Ag5Si (Amm2) by PET-MAD-S 1.6 (machine-learned potential) (remark: without LO-TO splitting) -> ω$_{max}$(Γ) 191 cm^-1
Zr$_{8}$C$_{4}$N (P$\bar{4}$m2, no. 115) by SevenNet-l3i5 (machine-learned potential) (remark: without LO-TO splitting) -> ω$_{max}$(Γ) 547 cm^-1
GeSiO4 (I41md), -3% biaxial strain in the (001) plane by GGA-PBEsol (remark: without LO-TO splitting) -> ω$_{max}$(Γ) 941 cm^-1
C4H10N2S4 (P21/c) by r2SCAN+D3(BJ) (remark: without LO-TO splitting) -> ω$_{max}$(Γ) 3417 cm^-1
ordered Cd$_{0.25}$Hg$_{0.5}$Zn$_{0.25}$S (P3m1, no. 156) by optPBE-vdW (remark: without LO-TO splitting) -> ω$_{max}$(Γ) 299 cm^-1
ZrCo$_{2}$Sb (P6$_{3}$/mmc, no. 194) by GGA-PBEsol (remark: without LO-TO splitting) -> ω$_{max}$(Γ) 259 cm^-1
ordered Cd$_{0.4}$Hg$_{0.6}$S$_{0.6}$Se$_{0.4}$ (Imm2, no. 44) by PET-OMAD-S (machine-learned potential) (remark: without LO-TO splitting) -> ω$_{max}$(Γ) 261 cm^-1
Ti$_{5}$Co$_{7}$ (P$\bar{3}$m1, no. 164) by SevenNet-l3i5 (machine-learned potential) (remark: without LO-TO splitting) -> ω$_{max}$(Γ) 346 cm^-1